Computed values

Calculations on a vanadium dopant on a Hf site in zircon-type hafnium silicate (charge -1, spin 1, about Cs symmetry) with r2SCAN on HSE06 geometries yield an integrated spin density summed over all Hf sites of 0.01 electrons, an integrated spin density summed over all O sites of 0.09 electrons, an integrated spin density summed over all Si sites of 0.01 electrons and an integrated spin density summed over all V sites of 1.89 electrons.
With ωB97X-D3(BJ), we obtain for the homogeneous gas reaction in which TiH3Br and BH3 swap ligands to yield TiH4 and BH2Br a Ti–Br bond distance (reacting bond, first reactant) of 2.31 Å, a MBO of the reacting Ti–Br bond in reactant 1 of 1.13, a net charge on the Ti atom in reactant 1 by Hirshfeld partitioning of 0.49 e, a d(B–H) of the reacting bond in the second reactant of 1.20 Å, a MBO(B–H) for the reacting bond in the second reactant of 0.98 and a Hirshfeld charge of the boron atom in the second reactant of 0.18 e.
With LAK on r2SCAN geometries, we obtain for germanium-doped AlSb (F-43m) with a dopant concentration of 2.7×10²⁰ atoms/cm³ (1.56% of the aluminum replaced) (periodic array of neutral dopants, at the undoped r2SCAN+rVV10 lattice, no spin-orbit coupling) (remark: not checked against measurements) a valence-band shift ΔE_v relative to the undoped crystal, aligned at the host cores of -0.008 eV, an unfolded weight at the valence band edge E_v of 100 %, a VBM weight on Ge of 0.3 %, a spin splitting at the top of the valence band (E_minority − E_majority) of 0.006 eV, a doping-induced conduction band edge shift (aligned at the host cores) of 0.012 eV and a fraction of spectral weight preserved at the conduction band edge of 88 %.
With HSE06 on r2SCAN geometries, we obtain for an O atom (bonded to 1 In and 2 Ga; to 1 In, 2 Ga and 1 Zn without the defect; 2.33 Å from the defect) at an O vacancy (charge 0; the missing O was bonded to 1 In and 2 Ga; nearest metals Ga at 1.4 Å, Ga at 1.5 Å, In at 3.3 Å, In at 3.4 Å and Ga at 3.5 Å) in amorphous In-Ga-Zn oxide (In:Ga:Zn = 1:2:1) (remark: such values missed their lab check; a learned potential made the glass; includes a lasting rearrangement of the glass) an electric quadrupole coupling constant C_Q of the O-17 nucleus of -3.35 MHz.
Calculations on Si3H8 on Si-terminated Mo3Si(110) with 8.9 preadsorbed Si atoms per nm² (1.35 nm² cell) with RPBE//rev-vdW-DF2 (remark: the same calculation in rev-vdW-DF2 missed its lab check on clean surfaces; it may split as it lands; it binds differently on the clean surface) yield a change in adsorption energy relative to the clean surface (positive = weaker binding) of 1.23 eV.
Calculations on gaseous SbCl3(PMe3) (name: trichloro(trimethylphosphine)antimony) with r2SCAN-D4//ωB97X-D3(BJ) (remark: not checked against measurements) yield an IP_vert of 8.63 eV, an adiabatic ionization energy (AIE) with the cation as a loose complex of fragments of 7.67 eV, an adiabatic EA of 1.44 eV and an anion vertical electron detachment energy (VEDE) of 2.44 eV.
Calculations on O on Te's site in alpha-GeTe (R3m) with r2SCAN+rVV10 with HSE06 band edges (remark: spin-orbit coupling matters here, and is left out; a charge may not be stable; this method missed its lab check) yield a charge-state transition level (3−/4−) referenced to the VBM of 0.63 eV and a charge-state transition level (3−/4−) under the CBM of 0.09 eV.
Calculations on N on O's site next to N on O's site in hexagonal La2O3 (P-3m1) (charge +3, spin 1/2, on the O site with 4 La at a mean 2.39 Å and the O site with 4 La at a mean 2.39 Å, about Ci symmetry, nucleus: La with 6 O at 2.34 to 2.64 Å and 1 N at 2.99 Å, 2.99 Å from the atom with the most spin, mean of 2 alike) with HSE06 (remark: the isotropic part lacks core polarization) yield a lanthanum-139 principal hyperfine constant closest to zero of -3.00 MHz, a lanthanum-139 principal hyperfine constant A_2 (second largest in magnitude) of -3.39 MHz and a largest-magnitude principal value of the ¹³⁹La hyperfine tensor of -3.91 MHz.
With r2SCAN on r2SCAN+rVV10 geometries, we obtain for 2H-WSe2 (P63/mmc) with a substitutional Cl_Se density of 6.7×10²⁰ cm⁻³ (2.08% of the Se sublattice) (bulk layered crystal, periodic array of neutral dopants, at the undoped r2SCAN+rVV10 lattice, no spin-orbit coupling) (remark: not checked against measurements) a valence-band shift ΔE_v relative to the undoped crystal, aligned at the host cores of -0.026 eV, an unfolded weight at the valence band edge E_v of 99 %, a VBM weight on Cl of 0.2 %, a doping-induced conduction band edge shift (aligned at the host cores) of -0.060 eV, a fraction of spectral weight preserved at the conduction band edge of 95 % and a Cl character of the CBM of 1.6 %.
Calculations on an O vacancy with added F near the interface of amorphous La2O3 on amorphous SiO2 (2.4 Å into the amorphous La2O3 from interface 1) with r2SCAN (remark: one site in one model; not checked against measurements) yield a detachment energy of fluorine as a free atom, with the charge state staying at +1 of 7.09 eV and a detachment energy of fluorine as a free atom, with the charge state staying at 0 of 6.95 eV.
Calculations on a Si-site vacancy close to the interface of a ZrO2/SiO2 bilayer on Si(001) (1.7 Å into the Si from interface 1, the upper (001) face of Si against SiO2, at a site bonded to 4 Si) with TASK (remark: one site in one model; includes a wider rearrangement of the stack; the same calculation in HSE06 missed its lab check) yield a 0/-1 trap level above the silicon valence band edge of 0.47 eV.
With r2SCAN+rVV10, we obtain for a freestanding (111)-oriented monoclinic Hf0.5Zr0.5O2 (P21/c) thin film with a thickness of 6 cation layers (Hf and Zr in alternate planes, bare, doped with 1 Ge for Hf per 49 Å² cell, dopants in the outermost cation layer) (remark: this method missed its lab check; includes a lasting rearrangement of the host) a Ge dopant segregation energy referenced to the mid-film position, negative for favorable segregation of -0.912 eV per Ge.